First-principles data

| Crystal | System | Method | Remark | Shift in the top-electrode electron injection barrier, referenced to the stoichiometric interface [eV] |
|---|---|---|---|---|
| (001)-oriented polar orthorhombic Hf$_{0.5}$Zr$_{0.5}$O$_{2}$ (space group Pca2_1) between short-circuited (110)-oriented tungsten electrodes | 8 cation planes thick, ordered alloy, bcc W strained to fit the film, abrupt single-domain model, polarization counted from cubic fluorite, with Hf in place of all the outermost cations at its top interface, polarized away from the top interface | LDA on r2SCAN+rVV10 geometries | not checked against measurements | -0.07 |
| a shorted capacitor of wurtzite AlN (0001) between Pt(111) electrodes | 8 cation planes thick, fcc Pt strained to fit the film, abrupt single-domain model, with 1 N removed and 1 O added for each outermost cation at its top interface, polarized toward the top interface | LDA on r2SCAN+rVV10 geometries | not checked against measurements; an electrode reconstructed; an electrode reconstructed in the reference capacitor | -2.46 |
| (001)-oriented polar orthorhombic Hf$_{0.5}$Zr$_{0.5}$O$_{2}$ (space group Pca2_1) between short-circuited (110)-oriented molybdenum electrodes | 8 cation planes thick, ordered alloy, bcc Mo strained to fit the film, single domain, polarization counted from cubic fluorite, with In in place of all the outermost cations and 1/2 O removed for each outermost cation at its top interface, polarized toward the top interface | r2SCAN+rVV10 | not checked against measurements; an interface reacted | 0.78 |
| (111)-oriented polar orthorhombic Hf$_{0.5}$Zr$_{0.5}$O$_{2}$ (space group Pca2_1) between short-circuited (0001)-oriented ruthenium electrodes | 6 cation planes thick, ordered alloy, hcp Ru strained to fit the film, abrupt single-domain model, polarization counted from cubic fluorite, with Mg in place of all the outermost cations and 1 O removed for each outermost cation at its top interface, polarized away from the top interface | TASK on r2SCAN+rVV10 geometries | not checked against measurements | 1.14 |